Simulation summary

Task: estimate the PBEsol at r²SCAN's lattice result for a complex of a substitutional silicon impurity at the yttrium site and an interstitial hydrogen atom in bixbyite Y$_2$O$_3$ (charge state +2, C1 symmetry).
Answer: bond length H-O (at the defect) 1.011 Å, distance H···O (to the nearest acceptor that the defect's H faces) 1.686 Å and mean distance from Si to 4 O neighbours (for the defect's Si) 1.698 Å